First-principles data

PBEsol run on SrLa2Te2F4 (space group I4/mmm) finished: elastic stiffness c13 = 53.05 GPa, elastic stiffness c33 = 104.8 GPa, elastic stiffness c44 = 42.63 GPa, Poisson's ratio (Hill) = 0.271, longitudinal wave speed cL in a polycrystal = 4.523 km/s, polycrystalline shear wave velocity = 2.537 km/s
PBEsol run on Cu3O2 (copper oxide) (space group R-3m, #166) finished: elastic stiffness c13 = 37.76 GPa, elastic stiffness c33 = 77.03 GPa, elastic stiffness c44 = 10.08 GPa, largest atomic spin magnetic moment = 0.111 Bohr magnetons, Poisson's ratio (Hill) = 0.410, longitudinal wave speed cL in a polycrystal = 3.397 km/s
r2SCAN+D3(BJ) run on 1T-PdS2 finished: elastic stiffness c13 = 32.28 GPa, elastic stiffness c33 = 32.26 GPa, elastic stiffness c44 = 32.17 GPa, Poisson's ratio (Hill) = 0.230
HSE06 run on SrYFe2O5 (strontium yttrium iron oxide) (space group P4/mmm, #123) finished: elastic stiffness c13 = 68.90 GPa, elastic stiffness c33 = 192.9 GPa, elastic stiffness c44 = 51.77 GPa, largest atomic spin magnetic moment = 3.925 Bohr magnetons, Poisson's ratio (Hill) = 0.289, longitudinal wave speed cL in a polycrystal = 6.697 km/s